- purple plague (AuAl2) (Fm-3m), (110)-oriented surface, 4.3 Å film: DFT (PBE) mean distance to the nearest neighbour 2.603 Å, distance between the film's outermost nuclei 2.146 Å, shortest distance between two atoms 2.603 Å
- ordered WS1.75Te0.25 (Cm), 2D sheet, 2 layers: PBE+D3(BJ) mean distance to the nearest neighbour 2.434 Å, height between the outermost atoms 9.877 Å, mean spacing of the layers 6.329 Å
- RbSrCO3F (11-20) surface (P-6m2), 5.3 Å film: r2SCAN meta-GGA mean distance to the nearest neighbour 1.843 Å, distance between the film's outermost nuclei 4.583 Å, shortest distance between two atoms 1.262 Å
- BiSbSe2Te (C2/m), 2D sheet, 2 layers: PBE+D3(BJ) mean distance to the nearest neighbour 2.882 Å, height between the outermost atoms 16.92 Å, mean spacing of the layers 9.654 Å
- Hf2Pt2Se7S, sheet: DFT (PBEsol) mean distance to the nearest neighbour 2.532 Å, height between the outermost atoms 3.457 Å, lattice constant a 3.690 Å, lattice constant b 12.21 Å, mean distance from Se to its 3 nearest neighbours 2.587 Å, mean distance from S to its 3 nearest neighbours 2.449 Å
- ZrS2 (P21/c), (001) surface, 9.3 Å film: DFT (PBEsol) mean distance to the nearest neighbour 2.449 Å, distance between the film's outermost nuclei 8.711 Å, shortest distance between two atoms 2.354 Å
- cesium lithium sulfide (CsLiS) (P63/mmc), (11-20)-oriented surface, 4.3 Å film: r2SCAN meta-GGA mean distance to the nearest neighbour 2.603 Å, distance between the film's outermost nuclei 2.944 Å, shortest distance between two atoms 2.171 Å
- hydrophilite (CaCl2), (001)-oriented surface, 6.2 Å film: r2SCAN meta-GGA mean distance to the nearest neighbour 2.642 Å, distance between the film's outermost nuclei 4.210 Å, shortest distance between two atoms 2.632 Å
- Ni-In compound NiIn2 (I4/mcm), (101)-oriented surface, 10.3 Å film: DFT (PBEsol) mean distance to the nearest neighbour 2.601 Å, distance between the film's outermost nuclei 8.962 Å, shortest distance between two atoms 2.543 Å
- ordered Zr0.5Ti0.5O2 (001) surface (I41/a), 7.8 Å film: DFT (PBEsol) mean distance to the nearest neighbour 1.885 Å, distance between the film's outermost nuclei 7.025 Å, shortest distance between two atoms 1.845 Å
- sodium scandium silver oxide (NaSc2AgO4) (C2/m), (010)-oriented surface, 6.4 Å film: DFT (PBEsol) mean distance to the nearest neighbour 2.027 Å, distance between the film's outermost nuclei 5.490 Å, shortest distance between two atoms 1.933 Å
- tin sulfide (SnS2) (I-42d), (110)-oriented surface, 13.6 Å film: r2SCAN meta-GGA mean distance to the nearest neighbour 2.368 Å, distance between the film's outermost nuclei 14.07 Å, shortest distance between two atoms 2.208 Å
- LaBO3 (Pnma), (010) surface, 5.1 Å film: DFT (PBEsol) mean distance to the nearest neighbour 1.552 Å, distance between the film's outermost nuclei 4.559 Å, shortest distance between two atoms 1.337 Å
- Ga2AlNP2 (100) surface (Imm2), 3.6 Å film: DFT (PBEsol) mean distance to the nearest neighbour 2.071 Å, distance between the film's outermost nuclei 4.216 Å, shortest distance between two atoms 1.801 Å
- MnBi2P2I2 (R-3m), 2D sheet, 1 layer: rev-vdW-DF2 mean distance to the nearest neighbour 2.887 Å, height between the outermost atoms 10.34 Å, lattice constant a 4.049 Å
- molybdenum arsenide (MoAs), (001) thin film, about 10 Å thick, with Fe for the outermost Mo: DFT (PBE) mean distance to the nearest neighbour 2.452 Å, height between the outermost atoms 7.796 Å, distance from a replaced site to the nearest atom of the rest of the film 2.362 Å